Computed values

amorphous In-Ga-Zn oxide (In:Ga:Zn = 4:2:3), O atom (bonded to 1 In, 1 Ga and 1 Zn; 3.22 Å from the defect) at an O vacancy holding one H (charge -1; as H on metal; the missing O was bonded to 1 In, 1 Ga and 1 Zn; nearest metals Ga at 1.4 Å, In at 1.8 Å, Zn at 2.2 Å, In at 3.2 Å and Zn at 3.3 Å); r2SCAN (remark: such values missed their lab check; a learned potential made the glass; it may ionize in a larger cell; metals trap two of the electrons, and in HSE06 such forms are almost never as stable as charge +1); nuclear quadrupole coupling constant C_Q of ¹⁷O 3.30 MHz; EFG tensor asymmetry 0.04
amorphous InGaZnO4, O atom (bonded to 2 In and 2 Zn at 1.92 to 2.17 Å), defect-free, quenched sample 4; r2SCAN (remark: such values missed their lab check; a learned potential made the glass); nuclear quadrupole coupling constant C_Q of ¹⁷O 0.84 MHz; EFG tensor asymmetry 0.63